Calculated properties

ZnP2 (#33)
functional: DFT-LDA
remark: doubtful: it includes the strain energy of another functional's geometry
E_f: -0.24 eV per atom
experiment: ZnP2 (phase not stated): formation enthalpy -101.7 kJ/mol (298 K)

La2TiInO6 (R-3)
functional: GGA-PBEsol
V/N: 13.0 Å³/atom